Computed values

Formula; Space group; System; Method; Remark; Result
Hf3S4Se2; -; isolated sheet, +0.75% in-plane biaxial strain; WC; doubtful; electron effective mass m* 0.42 m_e
CuSn4; Ccce; +3% biaxial strain in the (010) plane; PBE; -; "unit-cell edge length a 6.602 Å; unit-cell edge length b 11.57 Å; lattice parameter c 6.588 Å; ρ_calc 7.103 g/cm^3; avg. NN distance rNN 2.816 Å; shortest Sn–neighbor distance in the first coordination shell 2.816 Å"